Calculated properties

r2SCAN meta-GGA predicts that a Zr substitutional on Y (15-fold site) in monoclinic Y<sub>3</sub>Pd<sub>2</sub>Si<sub>3</sub> (space group P2<sub>1</sub>/m) (substitution level 1/12) has a lattice constant a of 4.251 Å, a lattice constant b of 14.08 Å, a lattice constant c of 5.606 Å, a mean distance from the doped site to its 15 nearest neighbours of 3.249 Å and a change in volume per atom of -1.200 %. As measured, bulk Y2O3 (Ia-3) has a band gap of 5.6 eV (approximate). HISS predicts that the (10-11) surface plane of hexagonal yttria (space group P-3m1) (film thickness 16.6 Å) has a computed band gap of 1.88 eV. HSE06 hybrid DFT gives the (010) surface plane of monoclinic MgPd<sub>3</sub>P (space group P2<sub>1</sub>/m) (film thickness 5.9 Å) (remark: doubtful: it includes the strain energy of another functional's geometry) a surface energy of 1.03 J/m². r2SCAN meta-GGA gives orthorhombic CdHg<sub>2</sub>Zn<sub>2</sub>Se<sub>5</sub> (space group Imm2) a computed band gap of 0.35 eV. DFT-LDA gives a Br substitutional on Se in orthorhombic ScAuSnS<sub>2</sub>Se (space group Cmcm) (substitution level 1/6) a computed widest gap near the Fermi level of 0.251 eV and a computed gap between filled and empty levels of 0.000 eV. Experiment gives undoped Mg2SiO4 (forsterite, Pnma) an optical gap of 7.5 eV (single crystal, onset of absorption, possibly excitonic, band gap may be higher, optical transmission). DD-RSH-CAM gives a Te substitutional on Mg in ringwoodite (magnesium orthosilicate) (substitution level 1/8) a computed widest gap near the Fermi level of 5.761 eV and a computed gap between filled and empty levels of 5.761 eV. HISS gives a film, in (100) orientation, of Pb<sub>4</sub>CdTe<sub>5</sub> (~8 Å thick ({322} of the parent cubic lattice), outermost Te replaced by S) a computed smallest direct gap of 1.128 eV. r2SCAN meta-GGA gives orthorhombic Rb<sub>2</sub>GeClI<sub>2</sub>Br (space group Immm) a bulk modulus of 17 GPa. r2SCAN+rVV10 predicts that a neutral Sr vacancy in Sr2RuFeO6 (space group C2/m) (40-atom cell) has a net spin moment of the cell of 30 μB and a largest spin moment on one atom of 3.910 μB. r2SCAN meta-GGA predicts that a Sc substitutional on Mo in α-molybdenum diboride (space group P6/mmm) (substitution level 1/8) has a substitution energy of -3.15 eV. MS1 predicts that cubic Laves phase TiCr<sub>2</sub> has a density of states within about 0.4 eV of the Fermi level of 0.625 states/eV per atom. DFT-LDA gives the (100) surface plane of monoclinic Zr<sub>3</sub>Ga<sub>3</sub>Al (space group C2/m) (film thickness 9.7 Å) a work function of 3.64 eV.